First-principles data

HfO₂, PKA on the Hf sublattice, monoclinic baddeleyite structure, axes a < b < c, β = 99°, bonded to 7 O, 192-atom cell at 0 K, kicked about 3° off [100], 33° from pointing at a bonded neighbour, on a line that passes 1.1 Å from the O atom 1.7 Å ahead, one trajectory after a recoil of 14.3 eV by r2SCAN molecular dynamics (remark: may be off, as a trajectory didn't conserve energy well) → kinetic energy of the struck atom (at 8.04 fs) 13.00 eV, kinetic energy of the struck atom (at 14.18 fs) 10.57 eV, kinetic energy of the struck atom (at 21.07 fs) 7.99 eV, kinetic energy of the struck atom (at 28.29 fs) 5.98 eV, kinetic energy of the struck atom (at 43.29 fs) 2.87 eV, kinetic energy of the struck atom (at 62.04 fs) 1.74 eV
SiC in P6₃mc, hexagonal, PKA on the Si sublattice, polytype 4H, site: one of the inequivalent positions, coordination: 4 C, cell: 192 atoms at 0 K, recoil direction: [0 1 -1 0.21], angle to bonded-neighbor direction: 68°, impact parameter: 1.7 Å to Si lying 2.6 Å ahead, recoil energy: 24.8 eV, one run by r2SCAN molecular dynamics → kinetic energy of the struck atom (at 38.89 fs) 0.75 eV, kinetic energy of the struck atom (at 54.76 fs) 0.07 eV, kinetic energy of the struck atom (at 84.01 fs) 0.02 eV, kinetic energy of the struck atom (at 123 fs) 0.55 eV, kinetic energy of the struck atom (at 184.73 fs) 0.03 eV, kinetic energy of the struck atom (at 275.7 fs) 0.02 eV
AlN in P6₃mc, hexagonal, PKA on the N sublattice, WZ, PKA coordinated by 4 Al, 192 atoms, 0 K, [-0.79 -0.21 1 -0.34] recoil, 40° to a PKA→bonded neighbor vector, impact parameter b = 1.2 Å for Al 1.5 Å downrange, single run, E_PKA = 29.7 eV by r2SCAN molecular dynamics → kinetic energy of the struck atom (at 294.86 fs) 0.09 eV
MgO in Fm3̄m, cubic, PKA on the Mg sublattice, primary knock-on atom with 6 bonds to O, given 81 eV of kinetic energy along [-1 -0.15 0.14], 12° from head-on with a bonded neighbor, aimed 0.4 Å wide of the O atom 2.0 Å ahead, one 184-atom simulation at 0 K by r2SCAN molecular dynamics → kinetic energy of the struck atom (at 386.69 fs) 0.36 eV, kinetic energy of the struck atom (at 577.93 fs) 0.02 eV
Ge in Fd3̄m, cubic, PKA on the Ge sublattice, single 17.2 eV recoil event, 4 Ge nearest neighbours, 144-atom supercell at 0 K, initial velocity ~3° from [100] and 52° from the vector to one of those neighbours, aimed to miss the Ge atom 1.5 Å ahead by 1.9 Å by r2SCAN molecular dynamics → kinetic energy of the struck atom (at 6.33 fs) 16.19 eV, kinetic energy of the struck atom (at 8.05 fs) 15.64 eV, kinetic energy of the struck atom (at 11.58 fs) 14.32 eV, kinetic energy of the struck atom (at 19.16 fs) 11.68 eV, kinetic energy of the struck atom (at 27.49 fs) 10.18 eV, kinetic energy of the struck atom (at 40.62 fs) 9.61 eV
Si₃N₄, PKA on the N sublattice, beta-Si₃N₄, struck atom on no threefold rotation axis, 3 bonds to Si, box of 182 atoms at 0 K, initial kinetic energy 27.1 eV directed along [-0.28 -0.4 0.68 1], 27° from the vector to a bonded atom, N atom 2.8 Å ahead and 0.5 Å off the recoil line, single simulation by r2SCAN molecular dynamics → kinetic energy of the struck atom (at 2.33 fs) 22.44 eV, kinetic energy of the struck atom (at 3.51 fs) 16.42 eV, kinetic energy of the struck atom (at 5.44 fs) 10.18 eV, kinetic energy of the struck atom (at 7.92 fs) 11.85 eV, kinetic energy of the struck atom (at 11.44 fs) 9.85 eV, kinetic energy of the struck atom (at 17.18 fs) 7.03 eV
Al₂O₃, PKA on the O sublattice, corundum structure, PKA coordinated by 4 Al, 190-atom supercell at 0 K, recoil direction [-0.77 -0.23 1 0.05], 53° from the direction to a bonded neighbor, impact parameter 0.6 Å with the O atom 2.5 Å ahead, single trajectory, PKA energy 24.8 eV by r2SCAN molecular dynamics → kinetic energy of the struck atom (at 27.83 fs) 2.29 eV, kinetic energy of the struck atom (at 42.07 fs) 1.45 eV, kinetic energy of the struck atom (at 63.65 fs) 0.45 eV, kinetic energy of the struck atom (at 92.97 fs) 0.23 eV, kinetic energy of the struck atom (at 139.11 fs) 0.50 eV, kinetic energy of the struck atom (at 210.23 fs) 0.15 eV
SiGe in F4̄3m, cubic, PKA on the Si sublattice, PKA coordinated by 4 Ge, 144-atom supercell, 0 K, recoil about 3° off [110] and 38° from the direction to a bonded neighbor, impact parameter 0.2 Å with the Si atom 3.9 Å ahead, single trajectory, PKA energy 20.6 eV by r2SCAN molecular dynamics → kinetic energy of the struck atom (at 415.71 fs) 0.31 eV, kinetic energy of the struck atom (at 619.42 fs) 0.04 eV, kinetic energy of the struck atom (at 932.42 fs) 0.18 eV
SiO2, recoiling Si atom, α-quartz structure, bonded to 4 O, 180-atom cell at 0 K, kicked along [-0.76 1 -0.24 0.7], 9° from pointing at a bonded neighbour, on a line that passes 0.2 Å from the O atom 1.6 Å ahead, one trajectory after a recoil of 29.7 eV by r2SCAN molecular dynamics → kinetic energy of the struck atom (at 37.07 fs) 0.07 eV, kinetic energy of the struck atom (at 56.87 fs) 0.01 eV, kinetic energy of the struck atom (at 82.84 fs) 0.49 eV, kinetic energy of the struck atom (at 123.93 fs) 0.87 eV, kinetic energy of the struck atom (at 185.37 fs) 0.13 eV, kinetic energy of the struck atom (at 278.12 fs) 0.10 eV
Si2N2O, recoiling O atom, sinoite structure, axes c < b < a, bonded to 2 Si, 200-atom cell at 0 K, kicked about 3° off the line of one of its bonds, away from that neighbour, 29° from pointing at a bonded neighbour, 99° from the c axis, on a line that passes 0.5 Å from the N atom 2.7 Å ahead, one trajectory after a recoil of 20.6 eV by r2SCAN molecular dynamics → kinetic energy of the struck atom (at 2.85 fs) 15.00 eV, kinetic energy of the struck atom (at 4.31 fs) 9.46 eV, kinetic energy of the struck atom (at 5.92 fs) 6.91 eV, kinetic energy of the struck atom (at 9.08 fs) 7.39 eV, kinetic energy of the struck atom (at 12.65 fs) 5.80 eV, kinetic energy of the struck atom (at 19.11 fs) 3.73 eV
Si in Fd3̄m, cubic, PKA on the Si sublattice, primary knock-on atom with 4 bonds to Si, given 35.7 eV of kinetic energy along [-1 -0.52 -0.09], 43° from head-on with a bonded neighbor, aimed 1.2 Å wide of the Si atom 3.7 Å ahead, one 144-atom simulation at 0 K by r2SCAN molecular dynamics → kinetic energy of the struck atom (at 3.62 fs) 33.68 eV, kinetic energy of the struck atom (at 5.11 fs) 31.93 eV, kinetic energy of the struck atom (at 7.42 fs) 29.11 eV, kinetic energy of the struck atom (at 11.48 fs) 26.94 eV, kinetic energy of the struck atom (at 16.51 fs) 24.43 eV, kinetic energy of the struck atom (at 24.59 fs) 6.74 eV
GaAs in F4̄3m, cubic, PKA on the As sublattice, primary knock-on atom with 4 bonds to Ga, given 17.2 eV of kinetic energy along [0.32 -0.48 1], 26° from head-on with a bonded neighbor, aimed 1.1 Å wide of the Ga atom 2.2 Å ahead, one 144-atom simulation at 0 K by r2SCAN molecular dynamics → kinetic energy of the struck atom (at 677.38 fs) 0.19 eV, kinetic energy of the struck atom (at 1012.48 fs) 0.41 eV
C in Fd-3m, recoiling C atom, bonded to 4 C, 184-atom cell at 0 K, kicked about 3° off [110], 37° from pointing at a bonded neighbour, on a line that passes 0.1 Å from the C atom 2.5 Å ahead, one trajectory after a recoil of 61.6 eV by r2SCAN molecular dynamics → kinetic energy of the struck atom (at 2.15 fs) 51.40 eV, kinetic energy of the struck atom (at 3.27 fs) 43.68 eV, kinetic energy of the struck atom (at 4.9 fs) 37.50 eV, kinetic energy of the struck atom (at 7.16 fs) 17.69 eV, kinetic energy of the struck atom (at 10.89 fs) 10.04 eV, kinetic energy of the struck atom (at 16.48 fs) 6.96 eV